Simulation summary

Crystal; Symmetry; System; Method; Remark; Result
ScVMnCo; P4mm; (110) surface, 4.1 Å film; PBEsol; doubtful; "⟨dNN⟩ 2.267 angstrom; film thickness (nucleus to nucleus) 2.649 angstrom; minimum distance between any two atoms 2.112 angstrom"
In3AsSb2 (11-20) surface; P-3m1, trigonal; 8.2 Å film; PBEsol; -; "⟨dNN⟩ 2.816 angstrom; film thickness (nucleus to nucleus) 7.311 angstrom; minimum distance between any two atoms 2.725 angstrom"
NbAsP; C2/m; (100) surface, 4.0 Å film; PBE; -; "⟨dNN⟩ 2.539 angstrom; film thickness (nucleus to nucleus) 1.853 angstrom; minimum distance between any two atoms 2.484 angstrom"
Sr2SnBiP2; P4mm; (110) surface, 9.4 Å film; PBE; -; "⟨dNN⟩ 2.698 angstrom; film thickness (nucleus to nucleus) 6.340 angstrom; minimum distance between any two atoms 2.484 angstrom"
NbWS4; Cm, monoclinic; two-dimensional crystal, 2 layers; PBE+D3(BJ); -; "⟨dNN⟩ 2.419 angstrom; thickness excluding van der Waals radii 9.081 angstrom; avg. interlayer spacing 5.919 angstrom"
B2 CoGa (110) surface; Pm-3m, cubic; 12.2 Å film; PBE; -; "⟨dNN⟩ 2.465 angstrom; film thickness (nucleus to nucleus) 10.62 angstrom; minimum distance between any two atoms 2.414 angstrom"
TiHfCN (11-20) surface; R3m, rhombohedral; 6.3 Å film; PBE; -; "⟨dNN⟩ 2.039 angstrom; film thickness (nucleus to nucleus) 4.735 angstrom; minimum distance between any two atoms 1.981 angstrom"
ordered AlP0.2As0.8 (11-20) surface; R3m, rhombohedral; 8.0 Å film; PBE; -; "⟨dNN⟩ 2.425 angstrom; film thickness (nucleus to nucleus) 6.604 angstrom; minimum distance between any two atoms 2.335 angstrom"